Calculated properties

formula & symmetry & system & method & result \\
\hline
PtPdTe$_2$S$_2$ & Pm, no. 6 & bromine substitutional on sulfur (next to 2 Pd and 1 Pt), 1 in 8 & r2SCAN+rVV10 & density of states within about 0.4 eV of the Fermi energy 0.367 states/eV per atom \\
D022 TaAl$_3$ & - & - & RPBE & density of states within about 0.2 eV of the Fermi energy 0.167 states/eV per atom; mean Fermi velocity ⟨v$_F$⟩ 3.490 10⁵ m/s \\